First-principles data

crystal; symmetry; functional; remark; highest optical phonon frequency at Γ [cm-1]
orthorhombic Cs2Na2HfTe4; #21; r2SCAN meta-GGA; without LO-TO splitting; 219